Within r2SCAN+U, orthorhombic GaRhZrO5 (space group #55) is found to have a formation energy of -2.28 eV/atom.
Within r2SCAN, trigonal InZrN (space group #156) is found to have a formation energy of -1.28 eV/atom.
Within r2SCAN, trigonal CaNdNi6 (space group #156) is found to have a formation energy of -0.20 eV/atom.
Within r2SCAN+rVV10, hexagonal scandium selenite (space group #176) is found to have a formation energy of -1.97 eV/atom. Experiment gives Sc2(SeO3)3 (amorphous) a formation enthalpy of -660.91 kcal/mol (298 K, solution calorimetry).